Computed values

freestanding Hf0.5Zr0.5O2 membrane with (110) faces and 4 cation layers, derived from the tetragonal P42/nmc polymorph, 2 H2O adsorbed on each side of the slab per 26 Å² cell, Hf and Zr on alternating planes, indexed to a 3.6 × 3.6 × 5.2 Å bulk cell by r2SCAN+rVV10 (remark: not checked against measurements) => effective coordination number in cation layer 1 from the surface, averaged over both faces 7.6, effective coordination number in cation layer 2 from the surface, averaged over both faces 6.4
a free-standing (011) film of 8 cation layers cut from polar orthorhombic (Pca21) ZrO2, polar axis c, with 2 H2O taken up on each face and 1 × (H⁺ taken off on the positive face and H⁺ added on the negative face) per 38 Å² cell by r2SCAN+rVV10 (remark: not checked against measurements) => effective co-ordination number of cation layer 1, counting inwards from the face with positive bound polarisation charge 5.6, effective co-ordination number of cation layer 2, counting inwards from the face with positive bound polarisation charge 6.8, effective co-ordination number of cation layer 3, counting inwards from the face with positive bound polarisation charge 6.7, effective co-ordination number of cation layer 4, counting inwards from the face with positive bound polarisation charge 6.7, effective co-ordination number of cation layer 5, counting inwards from the face with positive bound polarisation charge 6.7, effective co-ordination number of cation layer 6, counting inwards from the face with positive bound polarisation charge 6.7